First-principles data

silicon carbide in P6$_3$mc, C_i at the C core of the Frank partial (vacancy type), 4H polytype, b = 1/4[0001], line direction ⟨11-20⟩, fault plane (0001), lowest-energy core found, one defect every 12.3 Å along the line; r²SCAN (remark: this method missed its lab check in Si; the core shifts or is rebuilt, so it depends on the defects' spacing; may include the metastable core's own relaxation); binding energy to the dislocation in charge state 0 (positive = attractive): 5.14 eV; binding energy to the dislocation in charge state +2 (positive = attractive): 4.79 eV; binding energy to the dislocation in charge state +1 (positive = attractive): 4.92 eV
GaAs in F-43m, Fe on Ga's site at the Ga core of the perfect 60° dislocation, Burgers vector 1/2⟨110⟩, line along ⟨110⟩, glide plane (111), core structure: glide set, with a 5/7 ring and a single period, one defect per 16.0 Å of line; HSE06 on r2SCAN geometries (remark: the same calculation in r2SCAN missed its lab check in Si); binding energy to the dislocation in charge state 0 (positive = attractive): 0.42 eV
indium(III) phosphide in F$\bar{4}$3m, tellurium on the phosphorus sublattice at the In-core 90° Shockley partial dislocation, Burgers vector 1/6⟨112⟩, line along ⟨110⟩, glide plane (111), core structure: glide set, with the double-period reconstruction, one defect per 16.7 Å of line; r²SCAN (remark: this method missed its lab check in Si; includes the potential of a charged line, which depends on the cell); E$_b$ to the dislocation (E$_b$ > 0 attractive), E$_F$ − E$_{VBM}$ = 0.54 eV: 0.54 eV; E$_b$ to the dislocation (E$_b$ > 0 attractive), E$_F$ − E$_{VBM}$ = 1.03 eV: 0.54 eV